Calculated properties

ScCoB4 (Pbam) (structure optimized with r2SCAN, axes chosen so that b > a > c) was studied in r2SCAN + Boltzmann transport with a constant mean free path (remark: this method missed its lab check; the mean Hall coefficient's sign depends on the scattering that is assumed; the bands' parts of the mean Hall coefficient nearly cancel, so unequal scattering could change even its sign), where its ordinary Hall coefficient for B ∥ a and ωcτ ≪ 1 at 295 K (RH < 0 for electrons) equals -0.785 ×10⁻¹⁰ m³/C, its normal Hall coefficient at 295 K (low field along b, negative for n-type conduction) equals 3.09 ×10⁻¹⁰ m³/C, its low-field ordinary RH (295 K, H ∥ c) equals -4.39 ×10⁻¹⁰ m³/C and its ordinary RH at 295 K (low-field limit, directional average, negative if electron-like) equals -0.697 ×10⁻¹⁰ m³/C.
Within HSE06 + Boltzmann transport with a constant mean free path, La2RhIn8 (P4/mmm) (r2SCAN structure) (remark: the same calculation in r2SCAN missed its lab check; so anisotropic that a polycrystal's value can lie far from the mean) is found to have an ordinary Hall coefficient for B ∥ a and ωcτ ≪ 1 at 295 K (RH < 0 for electrons) of -3.99 ×10⁻¹⁰ m³/C, a low-field ordinary RH (295 K, H ∥ c) of -4.13 ×10⁻¹⁰ m³/C and an ordinary RH at 295 K (low-field limit, directional average, negative if electron-like) of -4.04 ×10⁻¹⁰ m³/C.
SrPb (Cmcm) (structure optimized with r2SCAN, axes chosen so that b > a > c) was studied in PBEsol + Boltzmann transport with a constant mean free path (remark: the same calculation in r2SCAN missed its lab check; a component's sign depends on the scattering that is assumed; so anisotropic that a polycrystal's value can lie far from the mean), where its ordinary Hall coefficient for B ∥ a and ωcτ ≪ 1 at 295 K (RH < 0 for electrons) equals -20.4 ×10⁻¹⁰ m³/C, its normal Hall coefficient at 295 K (low field along b, negative for n-type conduction) equals 1.33 ×10⁻¹⁰ m³/C, its low-field ordinary RH (295 K, H ∥ c) equals -5.66 ×10⁻¹⁰ m³/C and its ordinary RH at 295 K (low-field limit, directional average, negative if electron-like) equals -8.25 ×10⁻¹⁰ m³/C.
Within HSE06 + Boltzmann transport with a constant relaxation time, ScCu4In (F-43m) (at the r2SCAN equilibrium geometry) (remark: the same calculation in r2SCAN missed its lab check on Hall coefficients for a constant mean free path; the mean Hall coefficient's sign depends on the scattering that is assumed) is found to have an ordinary RH (295 K, B → 0) of -184 ×10⁻¹⁰ m³/C.